Computed values

HSE06 hybrid DFT gives antimony vacancies in cubic aluminum antimonide (q = +3) (remark: its small supercell probably lowers the symmetry; a lower structure may have been missed; this charge state may not be the stable one) a distance of the 4 nearest-neighbour Al atoms from the vacant lattice site of 3.27 Å.
HSE06 hybrid DFT predicts that phosphorus vacancies in zinc-blende aluminum phosphide (q = +3) (remark: a lower structure may have been missed; this charge state may not be the stable one) has a distance of the 4 nearest-neighbour Al atoms from the vacant lattice site of 2.94 Å.